DFT results

Formula; Space group; Method; Calculated density [g/cm^3]; Formation energy with respect to competing phases [meV per atom]; Cohesion energy [eV atom⁻¹]
Ti2VFe4Al; R-3m; DFT (r2SCAN); 6.86; 13; 4.78